Simulation summary

TlSbTeO6 [P312] was studied in DFT-PBEsol, where its elastic stiffness constant C13 equals 24.55 GPa, its elastic stiffness constant C33 equals 46.56 GPa, its elastic stiffness constant C44 equals 13.39 GPa, its Poisson's ratio (Voigt–Reuss–Hill average) equals 0.309, its polycrystalline longitudinal sound velocity equals 3.862 km/s and its S-wave velocity of the polycrystalline material equals 2.029 km/s. A neutral Al vacancy in AlCo3Sc2 [R-3m, #166] (24-atom simulation cell) was studied in DFT-HSE06, where its spin polarization ratio near the Fermi energy equals 18.09 %, its total spin moment ms of the cell equals 14.26 μB and its maximum site-projected spin moment equals 1.850 μB. Within DFT-r2SCAN, Na3Ba3PBi2(10-10) [P-62m, #189] (21.7-Å-thick slab) is found to have an ionization energy of 2.94 eV. Within PBEsol+DMFT, NiMgSi(100) [P4/nmm, #129] (7.7-Å-thick slab) is found to have a maximum PM-phase persistent d-shell moment of 0.042 μB, a largest instantaneous d-shell magnetic moment of 0.948 μB and a quasi-particle mass in units of the bare band mass of 1.098. Within DFT-PBEsol, a Se-for-O substitution (site 2 of 3) in Sc2Ba2O5 [Pbam, #55] (substitution level 1/20) is found to have a substitution energy E_sub of 4.20 eV. An As-for-P substitution (site 1 of 3) in Fe12Ce2P7 [P-6, #174] (substitution level 1/14) was studied in DFT-PBEsol, where its substitution energy E_sub equals 1.51 eV. Ga5In2GeP2As6 [Amm2, #38] (widely separated impurity pair) was studied in DFT-r2SCAN, where its minimum Ge–Ge separation equals 7.040 Å. Within DFT-r2SCAN, VAg3Te4 [P-43m, #215] is found to have a unit-cell edge length a of 6.409 Å. The (110) surface of Ta5W4 [I4/mmm] (20.5 Å film) was studied in DFT-HSE06 (remark: doubtful: it includes the strain energy of another functional's geometry), where its specific surface energy equals 3.00 J/m². An Al-for-Sn substitution in SnMn3Ge2 [P6/mmm, #191] (substitution level 1/6) was studied in DFT (LDA), where its average DOS within approximately ±0.4 eV of the Fermi level equals 0.823 states/eV per atom, its spin polarization ratio near the Fermi energy equals 7.92 %, its total spin moment ms of the cell equals 33.21 μB and its maximum site-projected spin moment equals 2.073 μB. Within DD-r2SCANH, MgC2O4 [P21/c] is found to have a calculated largest energy gap near the Fermi level of 7.260 eV and a calculated energy gap between occupied and unoccupied states of 7.260 eV. Ni4Pd3Co(100) [I4/mmm, #139] (9.2-Å-thick slab) was studied in DFT-PBEsol, where its work function Φ equals 5.04 eV. A two-dimensional (2D) nanosheet of TiZr2S6 [C2/m, #12] (2 monolayers) was studied in rVV10, where its ionization energy equals 6.39 eV. Within HISS, a (001) film of Rh4Pd (about 14 Å thick ({110} on the underlying cubic axes), with Ir for the outermost Rh) is found to have a calculated E_gap of 0.00 eV. Mg4La2PtCu [Amm2] was studied in r2SCAN+SOC, where its average DOS within approximately ±0.2 eV of the Fermi level equals 0.516 states/eV per atom. A Sc-for-Mg substitution in MgAs2 [I4_122, #98] (substitution level 1/8) was studied in AM05 (remark: doubtful: it includes the strain energy of another functional's geometry), where its substitution energy E_sub equals -0.08 eV. Ga2InN2As(010) [Imm2, #44] (7.3-Å-thick slab) was studied in DFT-PBEsol (remark: doubtful), where its work function Φ equals 3.92 eV. Within vdW-DF2, a neutral Pt-on-Al antisite defect (site 1 of 3) in Al4PdPt3Sr2 [P-4m2, #115] (30-atom simulation cell) is found to have an average DOS within approximately ±0.4 eV of the Fermi level of 0.461 states/eV per atom. Within DFT-HSE06, a film, in (10-10) orientation, of TiTl2LiCl6 (film thickness ~12 Å, plane indexed on the ordered lattice) is found to have an ionization energy of 5.80 eV. CrZr2N3(001) [Immm, #71] (9.3-Å-thick slab) was studied in r2SCAN+rVV10, where its calculated E_gap equals 0.00 eV. A neutral As vacancy (site 3 of 3) in Al6PAs5 [C2, #5] (48-atom simulation cell) was studied in DD-r2SCANH (remark: doubtful), where its calculated largest energy gap near the Fermi level equals 0.931 eV. Within DFT-HSE06, MnWTa2 [Pmma, #51] is found to have an average DOS within approximately ±0.4 eV of the Fermi level of 0.446 states/eV per atom, an arithmetic mean of the Voigt and Reuss shear moduli of 116.8 GPa, a Young's modulus (Voigt–Reuss–Hill average) of 303.8 GPa, a Poisson's ratio (Voigt–Reuss–Hill average) of 0.301, a polycrystalline longitudinal sound velocity of 5.056 km/s and a S-wave velocity of the polycrystalline material of 2.698 km/s. A Pb-for-Ti substitution (next to 6 N) in Al2Ti5CN2 [R-3m, #166] (substitution level 1/20) was studied in DFT-r2SCAN, where its average DOS within approximately ±0.4 eV of the Fermi level equals 0.431 states/eV per atom. Rb2FrBr3 [P-3m1, #164] was studied in DFT-HSE06, where its calculated largest energy gap near the Fermi level equals 5.194 eV and its calculated energy gap between occupied and unoccupied states equals 5.194 eV. Within DFT-r2SCAN, SnAg3Ba [I4mm, #107] is found to have a formation enthalpy of -0.29 eV per atom. Mn [P6/mmm] was studied in DFT (LDA), where its average DOS within approximately ±0.4 eV of the Fermi level equals 1.132 states/eV per atom. Within HISS, Ga3InAsSb3 [Cm, #8] is found to have an average DOS within approximately ±0.4 eV of the Fermi level of 0.338 states/eV per atom. An Ag-for-Ru substitution in Al3Ru2 [I4/mmm, #139] (substitution level 1/10) was studied in DFT-r2SCAN, where its average DOS within approximately ±0.4 eV of the Fermi level equals 0.227 states/eV per atom. A neutral Rh self-interstitial in RhCsSe2 [P-3m1, #164] (36-atom simulation cell) was studied in DFT-HSE06, where its calculated largest energy gap near the Fermi level equals 0.937 eV, its calculated energy gap between occupied and unoccupied states equals 0.937 eV, its total spin moment ms of the cell equals 1 μB and its maximum site-projected spin moment equals 0.644 μB. Within EV93, a neutral Rb self-interstitial in SnCdRb2 [Cmcm, #63] (32-atom simulation cell) (remark: doubtful: the moment doesn't fit the electron count, so bands are partly filled on this k-mesh) is found to have a total spin moment ms of the cell of 0.754 μB and a maximum site-projected spin moment of 0.011 μB. A Si-for-As substitution (site 3 of 6) in Al5In2As6Sb [R3m, #160] (doped with 4.17% silicon) was studied in DFT-r2SCAN, where its unit-cell edge length a equals 4.124 Å, its cell parameter along the c axis equals 71.75 Å, its mean dopant-site bond length (CN = 4) equals 2.491 Å and its atomic volume change ΔΩ/Ω0 equals -0.277 %. Zn2Ca2Sr5Ba3 [Imm2, #44] was studied in r2SCAN+SOC, where its volume equals 46.8 A^3/atom.